First-principles data

## SrPt2Ge (#166)
DFT-r2SCAN results
density of states within about 0.4 eV of the Fermi level: 0.412 states/eV per atom